| Crystal | System | Functional | Remark | Result |
|---|---|---|---|---|
| a Si dangling bond (backed by three O) near the interface of SiO2 on Si(001) (model 2) | 2.6 Å into the amorphous SiO2 from interface 1, total charge 0, reaction: Si-H + HF → Si-F + H2 | HISS | one path at one site in one model; not checked against measurements | ΔE‡ (forward) 1.71 eV; activation energy for the reverse reaction, E<sub>a</sub>,r 2.90 eV; energy of the final state relative to the initial state -1.19 eV |
| CO adsorbate on a clean wurtzite ZnO(10-10) slab | non-dissociative adsorption, θ = 0.75 nm⁻² | ωB97M-V//r²SCAN+rVV10 | - | E<sub>ads</sub> (negative for stable adsorption) -0.50 eV |
| amorphous InGaZnO4 (cooled at 270 K/ps) | O atom (bonded to 2 In and 1 Ga; 2.82 Å from the defect) at an O vacancy holding one H (charge -1; as H on metal; the missing O was bonded to 2 In, 1 Ga and 1 Zn; nearest metals Ga at 1.8 Å, Zn at 1.9 Å, In at 2.3 Å, In at 3.5 Å and In at 3.6 Å) | r2SCAN meta-GGA | not checked against measurements; a learned potential made the glass; metals trap two of the electrons, and in HSE06 such forms are almost never as stable as charge +1; includes a lasting rearrangement of the glass; without the cell's charged background, about 0.2 eV higher per unit of positive charge; with the core hole its sign may differ | initial-state contribution to the O 1s binding energy shift from the average over O atoms in the defect-free film 0.41 eV; initial-state O 1s core-level binding energy shift relative to the same atom in the defect-free structure 0.36 eV |
| nitrogen–barium neutral-atom pair in isolation | lowest state found, E(AB) − E(A) − E(B) | scalar-relativistic ωB97M-V | not checked against measurements | interaction potential at an internuclear distance of 0.5 Å 784.6 eV; interaction potential at an internuclear distance of 0.6 Å 448.5 eV; interaction potential at an internuclear distance of 0.7 Å 273.3 eV; interaction potential at an internuclear distance of 0.8 Å 172.3 eV; interaction potential at an internuclear distance of 0.9 Å 107.6 eV; interaction potential at an internuclear distance of 1 Å 65.42 eV |
| lone Sn atom on a substrate-free h-BN monolayer with a four-atom hole left by taking out one N and its three nearest neighbours | - | HSE06+rVV10 on r²SCAN+rVV10 geometries | the same calculation in r2SCAN+rVV10 missed its lab check | adsorption energy at the most stable site, relative to the isolated atom (positive = bound) 7.25 eV; energy relative to an adatom on the pristine sheet at its deepest site -6.72 eV |
| β-Si3N4(0001) with 6.0 NH2 and 6.0 NH per nm² | reaction N-H* + MoCl5 → N-MoCl4* + HCl (first ligand exchange), 1.50 nm² cell | RPBE//r²SCAN+rVV10 | not checked against measurements | adsorption energy before reaction (negative if bound) -0.05 eV; reaction energy from separated reactants to adsorbed products, before desorption 0.58 eV |
| bare InAs(110) surface | etch step HBr(g) → Br (on 1 In) + H (on 1 As) (HBr splitting its H-Br bond, starting over In and As), in-plane supercell area: 1.57 nm2 | transition-state theory on HSE06-D3(BJ)//r²SCAN+rVV10 | not checked against measurements | log10(rate/s⁻¹) per free site, from the gas at 1 Torr and 600 °C 4.2; log10 of the unimolecular rate constant in s⁻¹ at 25 °C, adsorbed state to transition state 9.0; log10 of the unimolecular rate constant in s⁻¹ at 250 °C, adsorbed state to transition state 10.1; log10 of the unimolecular rate constant in s⁻¹ at 600 °C, adsorbed state to transition state 10.7 |
| one nitrogen atom introduced into the amorphous Ti<sub>42</sub>Si<sub>8</sub>N<sub>50</sub> structure | in one cell, at the highest saddle of the easiest endless path, with nearby atoms Ti 1.89, Ti 1.99, Si 2.21 Å away, without zero-point energy | RPBE on rescaled r²SCAN geometries | not checked against measurements; the glass itself settled at a site, which makes this unsure; exchange with the host's own atoms wasn't searched, and may be easier; for H in metallic glasses such barriers are mostly above the measured ones; a learned potential made the glass | energy barrier to diffusion E<sub>diff</sub> 3.33 eV |
| aqueous conversion of [BiCl(OH)(H2O)4]⁺ (pentagonal pyramidal, singlet) to [BiCl(OH)(H2O)2]⁺ (seesaw, singlet) | mass-balanced with liquid-phase water | ωB97M-V/SMD//B3LYP-D4 with no outer waters | not checked against measurements | standard ΔG at 25 °C -5.7 kJ mol⁻¹ |
| Cl/Si<sub>0.5</sub>Ge<sub>0.5</sub>(100)-(2×1) at a coverage of one Cl on each dimer atom | etch step (*Ge)SiCl3 → *GeCl + SiCl2(g) (SiCl2 leaving; once the site has reacted with 2 HCl), Si–Cl = 2.03/2.03/2.04 Å and Si–Ge = 2.43 Å at the reacting Si before scission of its 2.03 and 2.43 Å bonds, 1.22 nm² supercell | r²SCAN+rVV10 | this method missed its lab check on barriers; includes the strain of a crowded layer; one random arrangement of the alloy | reaction barrier 1.96 eV |
| amorphous In-Ga-Zn oxide (In:Ga:Zn = 1:2:1) | O atom (neighbours Ga at 1.84 Å (which has 4 O), Ga at 1.85 Å (4 O), Zn at 1.99 Å (4 O)), defect-free, quenched sample 1 | r²SCAN ΔSCF | not checked against measurements; a learned potential made the glass | O 1s XPS binding energy shift vs. the mean over O atoms in the defect-free film 0.23 eV |
| Si-N bond breaking by H2O (aqueous, Si3N4 cluster model Si(NH<sub>2</sub>)<sub>2</sub>F-NHSiH<sub>3</sub>) | microsolvated by 3 additional waters, in pure water, associative channel, not the lowest located | ωB97M-V/C-PCM//B3LYP-D4 | this method missed its lab check; the vibrations don't confirm a saddle; ωB97M-V's Si-N barriers are far below those from measured etch rates | Δ‡G at 25 °C (greatest increase from the reactants or any preceding local minimum) 69.1 kJ mol⁻¹ |